trigonal Cd3Zn3Se2Te4 (#156) by Stillinger-Weber (force field) => C44 18.70 GPa